Within r2SCAN+rVV10, a t-HfO₂ (101) slab in vacuum (P42/nmc, 5 cation layers) (indexed on a 3.6 × 3.6 × 5.2 Å cell, with 1 H2O taken up on each face per 45 Å² cell) (remark: not checked against measurements; sensitive to the arrangement of H; the k-mesh can miss a band edge) is found to have an ionisation energy (mean of both faces) of 6.94 eV, an electron affinity (mean of both faces) of 2.02 eV and a calculated band gap (counting any surface states) of 4.9 eV.
An O atom (neighbours Zn at 1.94 Å (which has 4 O), Zn at 1.95 Å (4 O), In at 2.02 Å (3 O); 2.99 Å from the defect) at an O vacancy holding one H (charge -1; as H on metal; the missing O was bonded to 3 In and 1 Ga; nearest metals In at 2.2 Å, In at 2.2 Å, Ga at 2.6 Å, In at 2.9 Å and In at 3.0 Å) in non-crystalline In–Ga–Zn oxide with [In]:[Ga]:[Zn] = 4:1:1 was studied in r2SCAN (remark: not checked against measurements; a learned potential made the glass; metals trap two of the electrons, and in HSE06 such forms are almost never as stable as charge +1; includes a lasting rearrangement of the glass; without the cell's charged background, about 0.2 eV higher per unit of positive charge; with the core hole its sign may differ), where its initial-state O 1s binding-energy shift (relative to its element's mean in the defect-free film) equals -0.53 eV and its initial-state O 1s binding-energy shift (relative to the same atom without the defect) equals -0.74 eV.
Within a collision-limit estimate on ωB97M-V//PBE0-D3(BJ), the gas-phase reaction BBr3(NMe3) → BBr3 + NMe3 (remark: not checked against measurements) is found to have a log10 of an upper bound on the high-pressure rate constant in s⁻¹ (200 °C) of 4.1, a log10 of an upper bound on the high-pressure rate constant in s⁻¹ (300 °C) of 6.7 and a log10 of an upper bound on the high-pressure rate constant in s⁻¹ (400 °C) of 8.6.
Within harmonic transition-state theory on RPBE//rev-vdW-DF2, CHNH₂(ads) → CHNH(ads) + H(ads) on Si-terminated tetragonal WSi₂(112) is found to have a log10 of the backward rate constant in s⁻¹ (300 °C, per site at unit coverages) of 4.5.
A Ga atom (bonded to 4 O; 2.69 Å from the defect) at an O vacancy (charge +2; the missing O was bonded to 1 In, 1 Ga and 1 Zn; nearest metals Zn at 2.3 Å, Ga at 2.7 Å, In at 3.0 Å, In at 3.1 Å and Ga at 3.4 Å) in amorphous In-Ga-Zn oxide (In:Ga:Zn = 2:1:2) was studied in LAK on r2SCAN geometries (remark: such values missed their lab check; a learned potential made the glass; the sign means little, as η is near 1), where its quadrupole coupling C_Q of ⁷¹Ga equals -28.0 MHz.
Within r2SCAN+rVV10, CoCp(CO)2 adsorbed on bare NiSi(010), in the setting Pnma, whose b is the shortest axis (coverage 0.89 per nm², intact) (remark: partly dissociated, with a bond stretched by over 18%; the thin slab distorts; the surface is metastable, as it has a lower form; a bond of the surface opens) is found to have a net Bader charge on the adsorbate of -1.46 e and a work function change on adsorption of -0.27 eV.
A Zn atom (bonded to 4 O; to 5 O without the defect; 3.47 Å from the defect) at an O vacancy holding two H (charge 0; as two H on metals; the missing O was bonded to 4 In; nearest metals In at 2.1 Å, In at 2.2 Å, In at 2.6 Å, In at 2.6 Å and In at 3.3 Å) in non-crystalline In–Ga–Zn oxide with [In]:[Ga]:[Zn] = 4:2:3 was studied in r2SCAN (remark: not checked against measurements; a learned potential made the glass; with the core hole its sign may differ), where its initial-state Zn 1s binding-energy shift (relative to its element's mean in the defect-free film) equals -0.21 eV and its initial-state Zn 1s binding-energy shift (relative to the same atom without the defect) equals 0.17 eV.
Within r2SCAN + Landauer transport, interstitial C at the Σ5 (210)[001] symmetric tilt grain boundary in CsCl-type RuAl (2.51 solute atoms per nm²) (remark: this method missed its lab check on pure metals' clean boundaries; may not be converged) is found to have a specific resistance added to the clean boundary's of 0.14 fΩ m², a specific resistance of 1.95 fΩ m², a mean electron reflection probability of 72.3 % and a Landauer conductance per area of 0.3705 ×10¹⁵ S/m².